Computed values

We ran PBEsol on a neutral Zn vacancy in Mg3ZnO4 [Cmmm] (32-atom cell) and found that its net spin moment of the cell is 2 μB and its largest spin moment on one atom is 0.201 μB. We ran PBEsol on a neutral Cr vacancy (4-fold site) in LiCr3O8 [Pnnm] (48-atom cell) (remark: not the ground state) and found that its net spin moment of the cell is 6 μB and its largest spin moment on one atom is 2.031 μB. We ran r²SCAN on Cu substituting for Mn in cubic perovskite KMnF3 [Pm-3m] (1 in 8) and found that its net spin moment of the cell is 4 μB and its largest spin moment on one atom is 4.567 μB. We ran r²SCAN on a N atom occupying an O lattice site (N_O) (6-fold site) in A-type Y₂O₃ [P3̄m1] (dopant: N, 5.56%) and found that its net spin moment of the cell is 1.001 μB and its largest spin moment on one atom is 0.557 μB. When an In atom occupying a Pb lattice site (In_Pb) in TiZrPb₂O₆ [Pmm2] (1 in every 8 substituted) is calculated with r²SCAN, the net spin moment of the cell is 1 μB and the largest spin moment on one atom is 0.155 μB. We ran r²SCAN on Si substituting for P (site 2 of 4) in B2Al3P4As [R3m] (1 in 16) (remark: doubtful: the moment doesn't fit the electron count, so bands are partly filled on this k-mesh) and found that its net spin moment of the cell is 0.556 μB and its largest spin moment on one atom is 0.034 μB. When W substituting for Nb in Li2TaNbO6 [R3] (1 in 4) is calculated with AM05 (remark: doubtful), the net spin moment of the cell is 0.316 μB and the largest spin moment on one atom is 0.172 μB. We ran PBE on a N atom occupying an O lattice site (N_O) in wurtzite MgO [P6₃mc] (dopant: N, 6.25%) and found that its net spin moment of the cell is 1 μB and its largest spin moment on one atom is 0.577 μB. We ran PBE on a Ti atom occupying an Y lattice site (Ti_Y) in β-Y₂Si₂O₇ [C2/m] (1 in every 8 substituted) and found that its net spin moment of the cell is 1 μB and its largest spin moment on one atom is 0.717 μB. When a neutral vacancy on the In sublattice (V_In) (next to 1 In, 1 S and 2 Te) in a sheet of In₄TeSeS₂ (32 atoms per supercell) is calculated with PBE+D3(BJ) (remark: doubtful: the moment doesn't fit the electron count, so bands are partly filled on this k-mesh), the net spin moment of the cell is 0.506 μB and the largest spin moment on one atom is 0.100 μB. We ran LDA on a neutral Na vacancy in Na3OCl [Pm-3m] (35-atom cell) and found that its net spin moment of the cell is 1 μB and its largest spin moment on one atom is 0.240 μB. We ran LDA on a neutral vacancy on the Al sublattice (V_Al) in Al₃GaZn₂O₈ [R3̄m] (28 atoms per supercell) and found that its net spin moment of the cell is 3 μB and its largest spin moment on one atom is 0.464 μB.